First-principles data

1. PbNa2P2O7 (space group P-1): HSE06+D3 theoretical least direct gap 5.64 eV, theoretical band gap with spin-orbit coupling 5.32 eV, density 4.63 g/cm³, energy above competing phases -9 meV/atom